Computed values

| crystal | space group | system | method | remark | result |
|---|---|---|---|---|---|
| MoMn<sub>3</sub>Te<sub>8</sub> | No. 166 | - | r2SCAN+rVV10 | doubtful | energy of formation -0.32 eV/atom |
| Ba2CdO3 | Pnma | - | BLYP | - | lowest optical phonon at the zone centre (negative if imaginary) 42.72 cm⁻¹ |
| FeZn<sub>2</sub>Ag | No. 123 | - | DFT-PBEsol | - | orbital moment of the most magnetic element 0.061 μB |
| Pt<sub>3</sub>CuGe<sub>6</sub> | No. 166 | - | PET-OMat-S (machine-learned potential) | - | volume 18.1 Å³/atom |
| NiAuAl<sub>4</sub> | No. 156 | - | DFT-PBEsol | - | energy of formation -0.23 eV/atom |
| Cu<sub>3</sub>AgPd<sub>5</sub> | No. 119 | - | PET-OMAD-S (machine-learned potential) | - | energy of formation 0.31 eV/atom |
| Y<sub>3</sub>Rh<sub>2</sub>ZnIn<sub>3</sub> | No. 189 | - | DFT-r2SCAN | - | density of states within about 0.2 eV of the Fermi level 0.581 states/eV per atom |
| SrBiSbB<sub>2</sub>O<sub>7</sub> | No. 146 | - | DFT-PBEsol | - | mean electron mass 0.57 m_e |
| Ga<sub>2</sub>Al<sub>5</sub>Bi<sub>7</sub> | No. 160 | - | PET-OMat-S (machine-learned potential) | - | energy of formation 0.09 eV/atom |
| Ca<sub>2</sub>Ir<sub>4</sub>ZnGa<sub>3</sub> | No. 115 | - | PET-OMAD-S (machine-learned potential) | - | bulk modulus 128 GPa |
| TiPtS<sub>2</sub>Se<sub>2</sub> | No. 6 | - | PBEsol+DMFT | - | largest lasting moment of a d shell in the paramagnet 0.048 μB; largest instantaneous moment of a d shell 1.471 μB |
| PtPd<sub>15</sub> | No. 187 | on the lattice of PtAu15 | DFT-r2SCAN | - | mean distance to the nearest neighbour 2.861 Å; mean distance from the Pd site to its 12 nearest neighbours 2.911 Å |